| formula | case | method | remark | computed mean energy of the lowest minority-spin impurity band in the gap (above the valence band edge) [eV] | computed bottom of the lowest minority-spin impurity band in the gap (above the valence band edge) [eV] | computed top of the lowest minority-spin impurity band in the gap (above the valence band edge) [eV] | filling of the lowest minority-spin impurity band in the gap [%] | share on Si of the lowest minority-spin impurity band in the gap [%] | share on Si's neighbors of the lowest minority-spin impurity band in the gap [%] |
|---|---|---|---|---|---|---|---|---|---|
| cubic BN (F-43m) doped with Si on 1.56% of the N sites (1.3×10²¹ cm⁻³) | periodic doping, neutral charge state, lattice vectors held at pristine r2SCAN values, 3m symmetry at the dopant, SOC off | r2SCAN | not checked against measurements; another form is close in energy, and other methods may prefer it | 1.68 | 1.49 | 1.90 | 100 | 27 | 32 |